Relaxed structures from a DFT study of these cases:
- a 2-atom Mg cluster on α-cristobalite SiO2(101) with 2.4 OSiMe3 and 2.4 OH per nm²
- a single Mg adatom on α-cristobalite SiO2(101) with 2.4 OSiMe3 and 2.4 OH per nm²
- a 3-atom Mg cluster on α-cristobalite SiO2(101) with 2.4 OSiMe3 and 2.4 OH per nm²
- a 4-atom Mg cluster on α-cristobalite SiO2(101) with 2.4 OSiMe3 and 2.4 OH per nm²
- a 5-atom Mg cluster on α-cristobalite SiO2(101) with 2.4 OSiMe3 and 2.4 OH per nm²
- a 6-atom Mg cluster on α-cristobalite SiO2(101) with 2.4 OSiMe3 and 2.4 OH per nm²

They can include metastable forms and reference structures, such as a clean host or a free molecule. Learned potentials proposed many of the starting structures, and made any amorphous part.

A slab (C12H48Mg6O64Si36), relaxed in rev-vdW-DF2 with the first 40 atoms held:
166
Lattice="12.8567 0 0 -2.0524 12.6918 0 0 0 30.6" pbc="T T F"
H 7.08 2.814 2
H 3.353 5.987 2
H -0.375 9.16 2
H 8.755 12.333 2
H 1.73 0.184 2.474
H 10.859 3.357 2.474
H 7.132 6.53 2.474
H 3.405 9.703 2.474
O 5.86 1.102 3.332
O 2.133 4.275 3.332
O 11.262 7.448 3.332
O 7.535 10.621 3.332
Si 6.589 2.542 3.355
Si 2.862 5.715 3.355
Si -0.866 8.888 3.355
Si 8.264 12.061 3.355
Si 2.254 0.294 3.843
O 9.266 0.518 3.774
Si 11.383 3.467 3.843
O 5.539 3.691 3.774
Si 7.656 6.64 3.843
O 1.812 6.864 3.774
Si 3.929 9.813 3.843
O 10.942 10.037 3.774
O 0 2.816 3.898
O 9.129 5.989 3.898
O 5.402 9.162 3.898
O 1.675 12.335 3.898
Si 5.232 0.017 4.345
O 2.383 1.84 4.29
Si 1.505 3.19 4.345
O 11.512 5.013 4.29
Si 10.634 6.363 4.345
O 7.785 8.186 4.29
Si 6.907 9.536 4.345
O 4.058 11.358 4.29
O 7.806 2.577 4.414
O 4.078 5.75 4.414
O 0.351 8.923 4.414
O 9.48 12.096 4.414
Si 9.104 1.718 4.854
O 10.419 2.671 4.893
Si 5.378 4.887 4.867
O 6.689 5.846 4.893
Si 1.649 8.066 4.856
O 2.966 9.015 4.893
Si 10.779 11.231 4.874
O -0.766 12.192 4.892
O 5.293 0.638 5.848
O 10.684 7.009 5.837
O 1.511 3.808 5.864
O 6.938 10.155 5.86
O 8.863 1.11 6.334
O 1.403 7.475 6.344
O 5.174 4.281 6.362
O 10.582 10.627 6.372
O 9.588 5.074 7.233
Si 4.822 0.204 7.34
O 0.461 1.893 7.332
Si 10.229 6.568 7.331
O 5.851 8.231 7.281
O 2.096 11.416 7.255
Si 1.094 3.39 7.383
Si 6.485 9.726 7.363
O 11.084 0.527 7.678
O 3.622 6.885 7.666
Si 9.591 1.15 7.783
O 7.371 3.728 7.777
Si 5.859 4.315 7.839
Si 2.132 7.514 7.793
O -0.111 10.057 7.837
O 3.696 1.249 7.868
O 9.096 7.593 7.882
Si -1.621 10.658 7.867
O 5.359 10.748 7.946
O -0.024 4.399 8.009
Si 12.537 0.871 8.334
Si 8.879 4.061 8.296
O 11.498 6.635 8.339
Si 5.084 7.217 8.298
Si 1.397 10.417 8.342
O 6.073 0.261 8.375
O 9.72 2.671 8.358
O 2.383 3.467 8.372
O 5.935 5.837 8.424
O 2.249 9.028 8.394
O 7.734 9.783 8.401
O -1.526 12.181 8.444
O 8.704 0.26 8.797
O 4.98 3.395 8.845
O 1.265 6.608 8.809
Si 3.607 2.52 8.88
Si -0.116 5.755 8.913
Si 8.971 8.855 8.909
O 10.326 9.756 8.864
Si 5.286 12.072 8.899
O 12.412 1.468 9.849
O 8.93 4.666 9.811
O 4.977 7.821 9.812
O 1.45 11.046 9.849
H 4.548 8.687 9.921
H 11.981 2.332 9.958
H 8.519 5.533 9.968
H 1.106 11.946 9.986
O 3.351 1.957 10.375
O 8.715 8.281 10.393
O -0.331 5.435 10.485
H 0.072 8.577 10.509
O 5.123 11.671 10.458
H 7.753 2.159 10.835
H 11.223 8.279 10.904
H 6.036 1.736 11.03
H 9.936 0.199 11.335
H 3.93 4.884 11.32
C -0.61 8.209 11.29
H 6.361 9.829 11.417
C 7.027 1.667 11.501
H 0.905 3.627 11.456
H 2.331 6.788 11.455
H 6.967 5.941 11.577
Si -0.117 6.48 11.799
Si 5.464 12.583 11.841
Si 3.133 2.583 11.922
H 5.264 3.856 11.891
Si 8.11 8.118 11.944
H 0.751 1.979 12.107
C 4.208 4.114 12.057
H 5.649 8.355 12.1
H -0.517 8.899 12.143
C 1.319 2.919 12.186
H 8.63 5.636 12.167
C 6.505 9.041 12.168
C 7.303 12.554 12.207
C 7.761 6.303 12.252
C 1.679 6.557 12.312
H 7.006 2.244 12.441
H 7.672 11.563 12.505
H 2.029 5.626 12.776
H 3.22 0.289 12.87
H 10.635 5.718 12.898
H 9.659 9.827 12.878
H 3.42 11.661 12.906
H 9.568 0.559 13.035
C 3.654 1.266 13.137
H 4.125 4.572 13.059
H 1.801 7.365 13.052
H 4.743 1.154 13.194
H 1.157 3.329 13.197
C 11.697 5.762 13.174
H 10.279 8.195 13.218
C 9.367 8.8 13.152
H 6.491 9.509 13.164
C 4.463 11.813 13.22
H 7.363 6.2 13.28
H 12.024 4.735 13.4
H 4.866 10.834 13.511
H 3.291 1.525 14.146
H 11.785 6.353 14.1
H 4.461 12.454 14.115
H 8.918 8.839 14.159
Mg 8.883 3.433 15.207
Mg 4.757 6.9 15.258
Mg 5.747 3.713 15.738
Mg 2.696 4.663 16.198
Mg 7.869 6.222 16.415
Mg 6.555 9.213 16.603

A slab (C12H48Mg6O64Si36), relaxed in PBEsol with the first 40 atoms held:
166
Lattice="12.8567 0 0 -2.0524 12.6918 0 0 0 30.6" pbc="T T F"
H 7.08 2.814 2
H 3.353 5.987 2
H -0.375 9.16 2
H 8.755 12.333 2
H 1.73 0.184 2.474
H 10.859 3.357 2.474
H 7.132 6.53 2.474
H 3.405 9.703 2.474
O 5.86 1.102 3.332
O 2.133 4.275 3.332
O 11.262 7.448 3.332
O 7.535 10.621 3.332
Si 6.589 2.542 3.355
Si 2.862 5.715 3.355
Si -0.866 8.888 3.355
Si 8.264 12.061 3.355
Si 2.254 0.294 3.843
O 9.266 0.518 3.774
Si 11.383 3.467 3.843
O 5.539 3.691 3.774
Si 7.656 6.64 3.843
O 1.812 6.864 3.774
Si 3.929 9.813 3.843
O 10.942 10.037 3.774
O 0 2.816 3.898
O 9.129 5.989 3.898
O 5.402 9.162 3.898
O 1.675 12.335 3.898
Si 5.232 0.017 4.345
O 2.383 1.84 4.29
Si 1.505 3.19 4.345
O 11.512 5.013 4.29
Si 10.634 6.363 4.345
O 7.785 8.186 4.29
Si 6.907 9.536 4.345
O 4.058 11.358 4.29
O 7.806 2.577 4.414
O 4.078 5.75 4.414
O 0.351 8.923 4.414
O 9.48 12.096 4.414
Si 9.106 1.723 4.846
O 10.418 2.671 4.882
Si 5.378 4.889 4.859
O 6.685 5.848 4.882
Si 1.652 8.066 4.852
O 2.959 9.022 4.885
Si 10.781 11.236 4.864
O -0.765 12.19 4.882
O 5.282 0.632 5.849
O 10.694 7.006 5.834
O 1.556 3.808 5.852
O 6.894 10.121 5.876
O 8.872 1.138 6.332
O 5.169 4.274 6.343
O 1.439 7.478 6.346
O 10.59 10.657 6.369
O 9.515 5.122 7.206
O 0.502 1.889 7.292
Si 10.215 6.58 7.323
O 2.147 11.447 7.328
Si 4.857 0.246 7.361
Si 1.124 3.384 7.357
O 5.793 8.307 7.433
Si 6.487 9.768 7.416
O 11.097 0.601 7.654
Si 9.612 1.231 7.768
O 7.352 3.711 7.768
Si 5.856 4.333 7.814
O 3.611 6.898 7.781
Si 2.115 7.498 7.818
O -0.109 10.149 7.84
O 3.728 1.271 7.899
O -0.01 4.399 7.918
O 9.121 7.64 7.865
Si -1.635 10.712 7.865
O 5.43 10.844 8.025
Si 12.543 0.926 8.316
O 9.742 2.753 8.322
Si 8.843 4.104 8.281
O 5.979 5.86 8.346
O 11.475 6.59 8.338
Si 1.4 10.422 8.324
O 6.116 0.329 8.369
O 2.379 3.464 8.378
Si 5.082 7.216 8.404
O 2.199 9.021 8.411
O 7.784 9.823 8.388
O -1.559 12.219 8.462
O 8.745 0.37 8.815
O 4.967 3.452 8.839
O 1.215 6.607 8.814
Si 3.619 2.551 8.902
Si -0.135 5.704 8.879
Si 9.003 8.885 8.904
O 10.362 9.778 8.86
Si 5.338 12.184 8.942
O 12.426 1.552 9.811
O 8.873 4.712 9.79
H 12.096 2.462 9.903
O 1.48 10.988 9.897
H 8.351 5.514 9.97
O 5.05 7.641 9.963
H 1.125 11.884 10.072
O 3.383 1.995 10.398
O -0.355 5.234 10.406
H 4.336 8.205 10.364
O 8.778 8.315 10.386
O 5.151 11.914 10.527
H 0.002 8.208 10.574
H 7.682 2.447 10.667
H 11.11 8.104 10.893
H 6.009 1.965 11.04
H 10.03 0.626 11.13
H 3.635 4.986 11.287
C -0.755 7.92 11.327
C 7.042 1.961 11.42
H 6.624 6.351 11.421
Mg 2.473 9.894 11.487
H 7 10.411 11.519
H 0.807 3.439 11.555
H 5.813 9.118 11.728
Si 7.654 0.242 11.805
H 5.088 4.106 11.816
Si -0.433 6.152 11.819
Si 3.13 2.626 11.944
Si 8.13 8.237 11.927
C 9.503 0.33 12.049
H 0.84 1.726 12.036
C 4.017 4.263 12.025
H 1.988 6.573 12.027
H 8.152 5.715 12.145
C 6.783 9.497 12.092
C 1.294 2.712 12.221
C 7.415 6.535 12.169
H -0.622 8.594 12.192
H 7.079 2.59 12.325
H 10.17 5.251 12.332
H 7.891 12.084 12.417
C 1.206 6.159 12.689
H 9.704 1.106 12.809
C 11.132 5.317 12.863
H 3.933 4.724 13.025
H 9.918 9.6 12.99
H 3.479 0.417 13.058
H 4.95 1.429 13.148
H 11.464 4.288 13.087
H 1.536 5.179 13.057
C 3.852 1.45 13.186
H 6.926 6.5 13.162
H 10.234 7.866 13.244
C 9.444 8.626 13.189
H 6.672 9.77 13.155
H 3.72 12.068 13.22
H 1.08 2.995 13.266
C 4.806 12.233 13.334
H 1.132 6.839 13.56
Mg 3.909 8.192 13.629
H 5.256 11.262 13.601
H 10.972 5.833 13.821
H 7 0.222 14.19
H 3.559 1.775 14.199
H 8.96 8.684 14.18
Mg 1.642 10.09 14.451
Mg 5.353 6.922 16.096
Mg 2.421 7.567 16.417
Mg 4.327 9.762 16.356

A slab (C12H48Mg6O64Si36), relaxed in rev-vdW-DF2 with the first 40 atoms held:
166
Lattice="12.8567 0 0 -2.0524 12.6918 0 0 0 30.6" pbc="T T F"
H 7.08 2.814 2
H 3.353 5.987 2
H -0.375 9.16 2
H 8.755 12.333 2
H 1.73 0.184 2.474
H 10.859 3.357 2.474
H 7.132 6.53 2.474
H 3.405 9.703 2.474
O 5.86 1.102 3.332
O 2.133 4.275 3.332
O 11.262 7.448 3.332
O 7.535 10.621 3.332
Si 6.589 2.542 3.355
Si 2.862 5.715 3.355
Si -0.866 8.888 3.355
Si 8.264 12.061 3.355
Si 2.254 0.294 3.843
O 9.266 0.518 3.774
Si 11.383 3.467 3.843
O 5.539 3.691 3.774
Si 7.656 6.64 3.843
O 1.812 6.864 3.774
Si 3.929 9.813 3.843
O 10.942 10.037 3.774
O 0 2.816 3.898
O 9.129 5.989 3.898
O 5.402 9.162 3.898
O 1.675 12.335 3.898
Si 5.232 0.017 4.345
O 2.383 1.84 4.29
Si 1.505 3.19 4.345
O 11.512 5.013 4.29
Si 10.634 6.363 4.345
O 7.785 8.186 4.29
Si 6.907 9.536 4.345
O 4.058 11.358 4.29
O 7.806 2.577 4.414
O 4.078 5.75 4.414
O 0.351 8.923 4.414
O 9.48 12.096 4.414
Si 9.105 1.721 4.85
O 10.42 2.671 4.892
Si 5.377 4.886 4.865
O 6.688 5.846 4.892
Si 1.65 8.062 4.86
O 2.961 9.02 4.894
Si 10.778 11.232 4.872
O -0.763 12.187 4.893
O 5.28 0.641 5.848
O 10.703 7.01 5.836
O 1.565 3.812 5.853
O 6.893 10.139 5.876
O 8.86 1.123 6.331
O 5.16 4.265 6.349
O 1.423 7.459 6.35
O 10.564 10.636 6.371
O 9.506 5.107 7.182
Si 4.814 0.243 7.348
O 0.475 1.887 7.273
Si 10.194 6.577 7.315
O 2.09 11.444 7.291
Si 1.1 3.386 7.351
O 5.759 8.285 7.355
Si 6.444 9.758 7.402
O 11.084 0.561 7.664
Si 9.599 1.2 7.771
O 7.343 3.692 7.783
Si 5.845 4.32 7.825
O 3.587 6.861 7.799
Si 2.095 7.485 7.829
O 9.082 7.639 7.83
O -0.141 10.083 7.837
O 3.679 1.278 7.871
O -0.046 4.414 7.875
Si -1.659 10.68 7.871
O 5.367 10.819 8.018
Si 12.541 0.905 8.306
O 9.737 2.729 8.325
Si 8.845 4.09 8.272
Si 1.37 10.408 8.305
O 6.06 0.316 8.379
O 2.335 3.466 8.405
O 5.973 5.854 8.357
O 11.43 6.59 8.367
Si 5.073 7.213 8.374
O 2.202 9.021 8.398
O 7.718 9.797 8.413
O -1.544 12.2 8.446
O 8.709 0.337 8.799
O 4.94 3.441 8.842
O 1.179 6.611 8.833
Si 3.585 2.541 8.901
Si -0.167 5.692 8.878
Si 8.954 8.86 8.904
O 10.308 9.772 8.874
Si 5.288 12.165 8.938
O 12.434 1.539 9.803
O 8.896 4.729 9.774
H 12.059 2.431 9.907
H 8.392 5.545 9.942
O 5.071 7.723 9.915
O 1.43 11.013 9.868
H 1.046 11.902 10.022
H 4.35 8.281 10.292
O 3.363 1.965 10.396
O -0.374 5.173 10.393
O 8.729 8.234 10.37
O 5.118 11.919 10.532
H 7.726 2.442 10.574
H -0.078 8.142 10.684
H 11.018 8.003 10.882
H 6.051 2.008 10.979
H 10.047 0.62 11.057
H 3.352 5.028 11.088
H 6.87 10.269 11.204
C 7.086 1.997 11.35
H 6.543 6.265 11.331
C -0.878 7.821 11.374
H 0.696 3.253 11.597
H 4.91 4.313 11.57
Mg 2.398 9.955 11.554
Si 7.672 0.271 11.781
C 3.844 4.387 11.838
Si -0.569 6.034 11.835
Si 3.103 2.67 11.915
Si 8.018 8.184 11.896
H 5.708 9.147 11.912
C 9.535 0.327 11.984
C 6.736 9.527 12.003
H 0.91 1.564 12.104
H 10.038 5.024 12.127
C 7.269 6.487 12.127
H 7.145 2.659 12.229
H 8.011 5.678 12.188
H 1.831 6.47 12.244
C 1.271 2.593 12.258
H -0.814 8.47 12.262
H 7.914 12.071 12.33
H 9.768 1.093 12.744
C 10.94 5.119 12.746
H 3.78 4.896 12.813
C 1.002 6.051 12.837
H 11.298 4.099 12.967
H 6.823 10.043 12.97
H 6.709 6.482 13.08
H 9.794 9.499 13.054
H 3.674 0.593 13.169
C 3.961 1.657 13.222
H 5.053 1.728 13.171
H 1.31 5.077 13.233
C 9.29 8.534 13.222
H 1.062 2.87 13.303
H 10.057 7.759 13.323
H 3.755 12.169 13.257
C 4.84 12.325 13.354
H 10.672 5.591 13.702
H 0.847 6.726 13.696
H 5.283 11.369 13.665
Mg 3.716 8.237 13.8
H 7.047 0.355 14.174
H 3.648 2.025 14.214
H 8.753 8.602 14.184
Mg 1.421 10.213 14.543
Mg 5.155 6.807 16.206
Mg 2.182 7.585 16.587
Mg 4.207 9.756 16.56
